Simulation summary

At the r2SCAN+rVV10 with HSE06 band edges level, HfSe3 (001) (P21/m)/CaUO4 (11-20) (R-3m) shows a valence band step from CaUO4 to HfSe3 of 0.571 eV and a conduction band step from CaUO4 to HfSe3 of -2.19 eV.